compound & space group & system & method & Seebeck coefficient S at T = 900 K and doping concentration 1e+18 cm⁻³ [μV/K] & Seebeck coefficient S at T = 900 K and doping concentration 1e+19 cm⁻³ [μV/K] & Seebeck coefficient S at T = 900 K and doping concentration 1e+20 cm⁻³ [μV/K] & Seebeck coefficient S at T = 900 K and doping concentration 1e+21 cm⁻³ [μV/K] \\
\hline
Ba3P2S8 & P-3m1 & electrons & HSE06 + SOC & -578 & -382 & -197 & -65 \\